Task: estimate the HSE06 result for the Cu–S complex (Cu(Zn)–S(O)) in ZnO (zinc oxide) (charge 0, spin 1/2, about Cs symmetry, nucleus: Zn with 3 O at 1.96 Å and 1 S at 2.25 Å, 3.66 Å from the atom with the most spin, mean of 2 alike) (remark: the isotropic part lacks core polarization).
Answer: ⁶⁷Zn isotropic hyperfine interaction A_iso -2.29 MHz and axial hyperfine parameter b(⁶⁷Zn) (where A∥ = a + 2b) -0.20 MHz